* Co (Fm-3m), step along [011] on the (100) surface, unreconstructed, one layer high, from the vicinal (7 -1 1) surface with terraces 8.6 Å wide: RPBE on rescaled PBEsol geometries (remark: the same calculation in r2SCAN+rVV10 missed its lab check) E_step per period along the step 189 meV, step energy per unit length 75.3 meV/Å
* Al(CH₃)₂Cl on Al-terminated Ni₂Al₃(101̄1): optB88-vdW//rev-vdW-DF2 (remark: the same calculation in rev-vdW-DF2 missed its lab check) adsorbate binding energy (negative = attractive) -1.76 eV, formation energy taking Al(s), CH₄(g), HCl(g) and H₂(g) as the reference states -1.83 eV
* reaction Rh(acac)(cod)* → Rh(cyclo[CH2CH2CHCHCH2CHCHCH])(acac)* + H* on Rh(211) precovered with 5.6 CH3 per nm², 1.78 nm² cell, acac: acetylacetonate, cod: 1,5-cyclooctadiene: optB88-vdW//rev-vdW-DF2 (remark: the same calculation in rev-vdW-DF2 missed its lab check on clean surfaces' barriers) E_a from the adsorbed reactant 1.26 eV, apparent activation barrier, referenced to the gas-phase reactant 0.15 eV
* amorphous Hf0.5Zr0.5O2 on amorphous SiO2, Si atom (bonded to 4 O at 1.58 to 1.65 Å; 3.3 Å from the defect's centre; 0.7 Å into the amorphous SiO2 from the interface) at interstitial H (charge -1; 0.5 Å into the amorphous SiO2 from the interface) in a stack: PBEsol ΔSCF on HSE06 geometries (remark: atoms' shifts narrowly missed their lab check; one small model of the interface; includes a wider rearrangement of the stack; the frozen core made Si's shifts 12% too large in test molecules) ΔBE(Si 2p) vs. the interior mean of defect-free amorphous SiO₂ -0.69 eV, initial-state part of ΔE_B(Si 2p) w.r.t. the mean E_B of interior sites in amorphous SiO₂ with the defect absent -0.26 eV, final-state term in ΔE_B(Si 2p), taking the interior mean of the defect-free amorphous SiO₂ as zero -0.43 eV
* free-standing wurtzite (P6_3mc) ZnO(0001) slab with 7 cation layers, 2×2 cell, 2 OH⁻ on the positive face and 2 H⁺ on the negative face, 1 Be substituting Zn per 36 Å² cell, dopants in the outermost cation layer of the negative face: r2SCAN on r2SCAN+rVV10 geometries (remark: the same calculation in r2SCAN+rVV10 missed its lab check) segregation energy per Be atom from the film center, negative if favored -0.357 eV per Be
* aqueous oxidation of the Si-Si bond of SiF3-SiH2CH3 (a cluster model of carbon-doped silicon) by HO2⁻, 1 M etchant, +3 explicit H2O, multi-step oxidation: LC-ωPBE-D3(BJ)/SMD//B3LYP-D4 (remark: this method missed its lab check; no saddle was found, so a constrained structure stands in for it) ΔG of TS1 for Si-O bond formation at 25 °C with respect to the separate reactants 22.5 kJ mol⁻¹
* hydroxylated α-Al₂O₃(0001) slab bearing 15.3 bridging OH per square nanometer of surface, band of the C-C stretch of CH3 bonded to C (one mode per cell) at the reacting site after the step O-SiMe3* + ZnEt2 → O-ZnEt* + SiMe3Et (earlier: SiMe3(NMe2) binds at O-H and loses NMe2 as HNMe2), 1.4 nm² supercell: r2SCAN+rVV10 (remark: not checked against measurements; the product may have lower forms) out-of-plane IR intensity per cell 1.0 km/mol
* model 2 of an amorphous SiO₂ film on amorphous InGaZnO₄, added Cl atom (bonded to 2 Ga at 2.26 to 2.48 Å with an angle of 120°; 6.4 Å into the amorphous InGaZnO4 from the interface) at an O vacancy with added Cl (charge +1; 6.4 Å into the amorphous InGaZnO4 from the interface) in a stack: hybrid DFT (HSE06) (remark: one small model of the interface; includes a wider rearrangement of the stack) IAO partial charge on Cl in the ground state -0.11 e
* CH₃C(O)CHCCH₂_ad → CH₃C(O)CHCCH_ad + H_ad on the (010) facet of ScSi terminated by both Sc and Si (axis lengths c < a < b): rev-vdW-DF2 (remark: not checked against measurements) reaction energy for separately adsorbed reactants and products -0.01 eV
* a free-standing (111) film of 6 cation layers cut from polar orthorhombic (Pca21) HfO2, polar axis c, with 1 × (OH⁻ added on the positive face and H⁺ added on the negative face), doped with 2 La for Hf and 1 O vacancy per 45 Å² cell, dopants in the outermost cation layer at the polarization's positive face: one-shot HSE06 on r2SCAN+rVV10 orbitals and geometries (remark: not checked against measurements; sensitive to the arrangement of H; the k-mesh can miss a band edge) ionization potential of the positively poled surface 6.24 eV, E_vac − E_VBM at the negative polar surface 7.05 eV, electron affinity χ of the positively poled surface 0.83 eV, electron affinity χ of the negatively poled surface 1.64 eV, calculated band gap E_g (counting any surface states) 5.41 eV
* Mo(110)-(2×1) with 0.5 ML of O in threefold hollow sites, C atom (bonded to 3 H and N; one of 2 alike) of intact adsorbed SiH3(NMe2), coverage = 0.89/nm2: PBEsol ΔSCF on r2SCAN+rVV10 geometries (remark: not checked against measurements; at best metastable, as a reacted form is lower; the hole is probably overscreened in this small cell) core-level C 1s binding-energy shift (relative to C bonded to 3 H and N in gaseous SiH3(NMe2), after adding the adsorbate-free surface's work function) -0.71 eV
* o-HfO₂ (Pca2₁), Y-vacancy pair (YHf–VO), lowest-energy configuration for each charge state: DD-r2SCAN (remark: not checked against measurements) min eig(P_ij), elastic dipole tensor, q = -1, E_F − E_VBM = 0 (positive for expansion) 4.6 eV, intermediate principal component of the defect elastic dipole in charge state -1, Fermi energy at the valence-band maximum, positive for a defect that expands the host 7.1 eV, maximum eigenvalue of the elastic dipole tensor P_ij for q = -1 and E_F = E_VBM (positive = expansive) 11.0 eV
* VSi₂ (P6₂22), unsupported (0001) film with a thickness of 1.48 nm, made, 7 atomic layers thick, [112̄0] transport at 300 K, states projected onto atom-centered spheres: DFT (r2SCAN) (remark: magnetic here, unlike the bulk, perhaps spuriously) G_layer/G_total (ballistic, layer 7 from the top, V/Si) 10.6 %
* clean Al(111), ordered monolayer of the thiol C10H5F17S (R-SH → RS* + ½ H2, R = 1H,1H,2H,2H-perfluorodecyl), Γ = 2.9 molecules nm⁻², 1/cell: r2SCAN+rVV10 on rev-vdW-DF2 geometries (remark: this kind of calculation missed its lab check; such changes were mostly too negative; a thicker slab binds a little more weakly) WF shift vs. uncoated substrate 0.20 eV
* HfO₂ in the tetragonal P42/nmc structure with Ba replacing 6.25% of the cations, charge-balanced by vacancies on 3.12% of the O sites, polar-phase (001) in-plane lattice, ε_∥ = -2%, this phase in its lowest-energy epitaxial orientation, single quasirandom Hf₃₀Ba₂O₆₂ supercell: r2SCAN+rVV10 (remark: not checked against measurements; the tetragonal cell is distorted, and is tetragonal only on average) smallest pseudocubic lattice constant 4.913 Å, intermediate pseudocubic lattice parameter 5.173 Å, max(a_pc, b_pc, c_pc) 5.239 Å
* a-Ga-Zn-O (cation ratio Ga:Zn = 1:2), O atom (bonded to 1 Ga and 2 Zn; 2.85 Å from the defect) at an O vacancy holding one H (charge +1; as H on metal; the missing O was bonded to 1 Ga and 3 Zn; nearest metals Ga at 1.8 Å, Zn at 2.3 Å, Zn at 2.4 Å, Zn at 2.5 Å and Zn at 3.6 Å): LAK on r2SCAN geometries (remark: such values missed their lab check; a learned potential made the glass) C_Q (e²qQ/h) of ¹⁷O -4.11 MHz
* 4H-SiC(0001̄) with one H on each top C atom, etch step (*Si)3CH + Cl(g) → (*Si)3C• + HCl(g) (Cl• taking H), surface unit cell of 0.98 nm²: RPBE//r2SCAN+rVV10 (remark: not checked against measurements; on the hexagonally stacked one of this polytype's two terraces; without the halogen atom's spin-orbit coupling) ΔE_rxn (separated reactants → separated products) -0.24 eV
* SiH₃SiHSiH₃ on CoSi(100), Co/Si-terminated, precovered with EtCp at 1.9 nm⁻², 1.56 nm² surface supercell: rev-vdW-DF2 net charge of the adsorbed species by Bader analysis -0.06 e, ΔWF on adsorption 0.20 eV, highest adsorbate normal-mode frequency (harmonic approximation) 2124 cm^-1
* reaction Ru(EtCp)2* → Ru(EtCp)* + (EtCp)* on Al-terminated RuAl(100) precovered with 6.2 CH3 per nm², 1.61 nm² surface supercell: optB88-vdW//rev-vdW-DF2 (remark: the same calculation in rev-vdW-DF2 missed its lab check on clean surfaces' barriers; only an estimate, as no saddle converged) E_a from the adsorbed reactant 2.66 eV, apparent activation barrier, referenced to the gas-phase reactant 1.65 eV
* anatase (TiO₂), substitutional Ni on the Ti site (NiTi), total spin moment of 2 μB in the +2 charge state and 1 μB in the +1 charge state: hybrid DFT (HSE06) (remark: the same atoms are lower as another defect; such values missed their lab check) ħω_eff, charge state q = +2, along the +2/+1 configuration coordinate 35 meV, relaxation energy in charge state +1, from the equilibrium geometry of charge state +2 1.19 eV, Huang–Rhys factor for lattice relaxation after the charge-state change +2 → +1, evaluated in charge state +1 24, ħω_eff, charge state q = +1, along the +2/+1 configuration coordinate 44 meV, FWHM at 0 K of the luminescence from electron capture by a centre of charge +2 0.49 eV
* Si(100)-(2×1) with F-saturated dimers (1 F on each dimer Si), one impact of a neutral 25 eV F atom, normal incidence, impact parameter 1.31 Å to Si (2.5 Å below the top) and 0.63 Å to another Si (3.9 Å below the top), slab at 0 K: r2SCAN molecular dynamics (remark: the slab is thin for this impact; one trajectory, not a mean) maximum depth d_max of F below the topmost host atom (negative above it) 3.64 Å
* Zn₂SnO₄ (P₄₁₂₂) doped with Cl on 1.56% of the O sites (7.7×10²⁰ cm⁻³), periodic array of neutral dopants, site beside 3 Zn and 1 Sn, at the undoped r2SCAN lattice, no spin-orbit coupling: DFT (r2SCAN) (remark: not checked against measurements) zone-folding-corrected Fermi velocity ratio v_F(doped)/v_F(undoped band) 0.99, band-unfolding weight on the Fermi surface 98 %, Cl character of the band at the Fermi surface 1.0 %, percentage contribution of the replaced atom to the undoped band at the Fermi level 0.8 %
* (101̄0)-oriented β-Si₃N₄ with 4.5 NH₂ and 4.5 NH surface species per nm², band of the symmetric N-H stretch of NH2 bonded to Si (one mode per cell) at the reacting site after the step N-H* + Hf(NMe2)4 → N-Hf(NMe2)3* + HNMe2, 1.3 nm² supercell: DFT-PBEsol (remark: not checked against measurements; the product may have lower forms; rough, from few k-points) in-plane IR intensity per cell (x + y) 27 km/mol
* interstitial oxygen near the interface between amorphous Al₂O₃ and the underlying amorphous InGa₃Zn₂O₈, 5.4 Å inward from interface 1 in amorphous Al₂O₃, bonded to 1 Al + 1 O at q = 0 and to 3 Al at q = -2, Fermi level at a-InGa₃Zn₂O₈ VBM, chemical potentials from O₂ molecules: hybrid DFT (HSE06) (remark: one site in one model; not checked against measurements) formation energy of the defect with charge q = 0 0.96 eV, formation energy of the defect with charge q = -1 3.63 eV, formation energy of the defect with charge q = -2 4.92 eV